Calculated properties

Formula & Space group & System & Functional & Result \\
\hline
HfIrCuSn & I-4m2 & - & PET-OMAD-S (machine-learned potential) & softest optical mode frequency at q = 0 (negative if unstable) 72.35 cm⁻¹ \\
Ba$_{2}$SrCaSb$_{2}$ & P-4m2 & - & PET-MAD-S 1.6 (machine-learned potential) & softest optical mode frequency at q = 0 (negative if unstable) 52.78 cm⁻¹ \\
SnPbGe$_{2}$ & Pmc2$_{1}$ & -0.8% biaxial strain in the (001) plane & PET-OMAD-S (machine-learned potential) & softest optical mode frequency at q = 0 (negative if unstable) 19.09 cm⁻¹ \\
GaAl$_{2}$As$_{2}$Sb & I-4m2 & at 1.5 GPa & DFT-PBEsol & softest optical mode frequency at q = 0 (negative if unstable) 61.16 cm⁻¹; orientation-averaged phonon thermal conductivity at 300 K 26.36 W m⁻¹ K⁻¹; κ$_{L}$ perpendicular to c at 300 K 28.84 W m⁻¹ K⁻¹; average lattice thermal conductivity of the isotopically pure crystal at 300 K 26.70 W m⁻¹ K⁻¹ \\